[WC] Ru3Pt (Pm-3m): mean density of states in a window of roughly ±0.2 eV centred on E_F = 1.017 states/eV per atom, ⟨v_F⟩ = 6.031 10⁵ m/s